Calculated properties

Task: estimate the MACE-MPA-0 (machine-learned potential) result for Y2InGa5 in I4/mmm.
Answer: incompressibility 62 GPa

Q: What does PBE give for monoclinic In4AlGa3N7P in Pm, monoclinic?
A: The shortest P–neighbor distance in the first coordination shell is 2.281 Å and the maximum distance from P to its first-shell neighbors is 2.468 Å.

Task: estimate the MACE-MPA-0 (machine-learned potential) result for orthorhombic SrCaRu2O6 in Amm2, orthorhombic.
Answer: formation energy from the elements -1.92 eV/atom

Task: estimate the PBEsol result for tetragonal Ge2SiC in P-4m2, tetragonal ((001)-plane biaxial strain: -1%).
Answer: volume 16.2 Å^3/atom